Computed values

Compound	Case	Method	Remark	Result
bare m-HfO<sub>2</sub>(001) surface	surface O atom (bonded to H and 2 Hf; donating an H bond to O; level with the adsorbate-free surface's top heavy atom) beside reacted iPrOH (split into C3H7O (on Hf) and H (on O)), at a coverage of 0.95/nm²	r2SCAN ΔSCF on r2SCAN+rVV10 geometries	its lab check passed, but had no case like this; the surface is metastable, as it has a lower form; other products may be lower	BE(O 1s) relative to E<sub>vac</sub> of the surface prior to adsorption (single-line experimental calibration) 537.29 eV; XPS chemical shift of O 1s from the substrate component 1.25 eV; initial-state O 1s chemical shift referenced to the substrate signal 0.35 eV; relaxation contribution to the O 1s chemical shift with respect to the substrate peak 0.90 eV
α-cristobalite SiO2(101) with 4.9 single silanols per nm²	surface O atom (bonded to H and Si, and to Ga of the adsorbate; donating an H bond to O; 0.1 Å below the adsorbate-free surface's top heavy atom) beside the adsorbed product of the step O-GaMe2* + NH3 → O-GaMe(NH2)* + CH4 (earlier: GaMe3 binds at O-H and loses Me as CH4), coverage 0.61 per nm²	HSE06 ΔSCF on r2SCAN+rVV10 geometries	its lab check passed, but had no case like this; the product may have lower forms	BE(O 1s) relative to E<sub>vac</sub> of the surface prior to adsorption (single-line experimental calibration) 539.42 eV; XPS chemical shift of O 1s from the substrate component 1.47 eV